Computed values

## HfTeSe [C2/m], at 2 GPa
rVV10 results
near-Fermi-level density of states (DOS, window half-width ≈ 0.2 eV): 0.146 states/eV per atom

## NiRhSi4 [P4/mmm]
PET-OMAD-S (machine-learned potential) results
B<sub>0</sub>: 160 GPa

## Cu2PtNiAl2 [P4mm]
WC results
near-Fermi-level density of states (DOS, window half-width ≈ 0.2 eV): 0.413 states/eV per atom

## Sr<sub>2</sub>Co<sub>2</sub>GaGe [P4mm]
HSE results
isotropic Poisson ratio (VRH): 0.164
speed of sound (longitudinal, polycrystalline): 3.568 km s⁻¹
S-wave velocity of the polycrystalline material: 2.262 km s⁻¹
θ<sub>D</sub>^el: 256.3 K

## ZrIrNiSi<sub>2</sub> [I-4m2]
HSE results
formation enthalpy: -0.97 eV atom⁻¹

## ZrMo<sub>3</sub>CN [Imm2]
vdW-DF-cx results
near-Fermi-level density of states (DOS, window half-width ≈ 0.2 eV): 0.516 states/eV per atom

## Pt4GeSi [P4/mmm]
r²SCAN results
remark: without LO-TO splitting
top zone-centre optical mode: 384 1/cm

## AgZnVO<sub>4</sub> [I-4]
HISS results
remark: doubtful
electron effective mass m*: 1.47 m0

## half-Heusler YNiBi [F-43m], at 8 GPa
HSE results
theoretical energy band gap: 0.36 eV

## CsNa2RhCl6 [R-3], 8 GPa
r²SCAN results
min. optical phonon freq. at Γ (imag. as negative): 59.99 1/cm
average electronic part of the relative permittivity: 3.429
direction-averaged n(0): 1.852
signed birefringence (n<sub>ε</sub> − n<sub>ω</sub>): -0.064

## SrCa<sub>5</sub>O<sub>6</sub> [C2/m]
rSCAN results
remark: doubtful: it includes the strain energy of another functional's geometry
formation enthalpy: -3.20 eV atom⁻¹

## NbVW [P-3m1], +3.6% shear strain between [0001] and [1-100]
r2SCAN+SOC results
near-Fermi-level density of states (DOS, window half-width ≈ 0.2 eV): 1.083 states/eV per atom
strain-induced change in total energy: 3.207 meV atom⁻¹
shear stress τ: 2.075 GPa